DFT results

isotropic Eliashberg theory in r2SCAN run on BaIn5 [P6/mmm] finished: superconducting critical temperature T_c from the isotropic Eliashberg equations = 4.9 K
r2SCAN meta-GGA run on LiFeSiO4 [Pna21] finished: 58.4 nm reflectivity calculated with time-dependent DFT = 3.65 %, 30.4 nm reflectivity calculated with time-dependent DFT = 0.32 %, TD-DFT optical penetration depth δ_p at λ = 58.4 nm = 13.5 nm, TD-DFT optical penetration depth δ_p at λ = 30.4 nm = 28.8 nm